{"compound": "Al5NP3Sb", "space_group": "Cm", "method": "LAK", "remark": "doubtful: it includes the strain energy of another functional's geometry", "formation energy [eV/atom]": -0.58}
{"compound": "InGa2", "space_group": "I4/mmm", "method": "DFT (PBEsol)", "formation energy [eV/atom]": 0.04}
{"compound": "AuCa2Sb", "space_group": "Fm-3m", "method": "DFT (PBEsol)", "formation energy [eV/atom]": -0.91}
{"compound": "Mg4Se3Te", "space_group": "R3m", "method": "r2SCAN meta-GGA", "formation energy [eV/atom]": -1.35}
{"compound": "SnPdTi", "space_group": "P63/mmc", "method": "HSE06 hybrid DFT", "formation energy [eV/atom]": -0.63}
{"compound": "B2NP", "space_group": "Pmn21", "method": "rSCAN", "formation energy [eV/atom]": -0.39}
{"compound": "Ga3AlPt4Ge4", "space_group": "P-43m", "method": "r2SCAN meta-GGA", "formation energy [eV/atom]": -0.54}
{"compound": "Sn5Ge2Pb3", "space_group": "Imm2", "method": "BEEF-vdW", "formation energy [eV/atom]": 0.14}